Computed values

When the dissociation of adsorbed HCOOH into adsorbed HCOO and H on C2H5-precovered Ru(10-15) (5.9 C2H5 per nm²) (1.35 nm² cell) is calculated with harmonic transition-state theory on RPBE//rev-vdW-DF2 (remark: the layer rearranges into a higher form than its reference, and a lower one may exist; the layer has a lower arrangement that the search missed; the search may have missed a lower arrangement of the layer; the reactant is unbound in this method, so this means little), the log10(k_f/s⁻¹) at 200 °C is 11.3, the log10(k_f/s⁻¹) at 300 °C is 11.6 and the log10(k_f/s⁻¹) at 400 °C is 11.9.
When the reaction Mo(PhEt)2* → Mo(cyclo[C(CHCH3)CHCHCHCHCH])(PhEt)* + H* on Mo(321) precovered with 0.6 PhEt per nm² (1.67 nm² cell, PhEt: ethylbenzene) is calculated with harmonic transition-state theory on optB88-vdW//rev-vdW-DF2 (remark: the same calculation in rev-vdW-DF2 missed its lab check on clean surfaces' barriers; an adsorbate's ring lies on the surface, and has nearly left its metal; may be too fast, as any rise to the separated fragments isn't counted), the log10(k_f/s⁻¹) at 200 °C is 6.9, the log10(k_f/s⁻¹) at 300 °C is 7.9 and the log10(k_f/s⁻¹) at 400 °C is 8.6.
When scission of surface-bound OC(O)CFO into surface-bound CFO and CO2 on Ir(100) is calculated with harmonic transition-state theory on RPBE//rev-vdW-DF2, the log10(k_f/s⁻¹) at 200 °C is -0.2, the log10(k_f/s⁻¹) at 300 °C is 1.9, the log10(k_f/s⁻¹) at 400 °C is 3.5 and the lg(k_rev/s⁻¹) at 300 °C, site-normalised, unit coverages is -0.3.
We ran harmonic transition-state theory on optB88-vdW//rev-vdW-DF2 on the reaction chd* → cyclo[CH2CHCHCHCHCH]* + H* on Rh(111) precovered with 1.9 (EtCp) per nm² (1.57 nm² cell, chd: 1,3-cyclohexadiene) (remark: the same calculation in rev-vdW-DF2 missed its lab check on clean surfaces' barriers; may be too fast, as any rise to the separated fragments isn't counted) and found that its log10(k_f/s⁻¹) at 200 °C is 9.3, its log10(k_f/s⁻¹) at 300 °C is 10.0 and its log10(k_f/s⁻¹) at 400 °C is 10.5.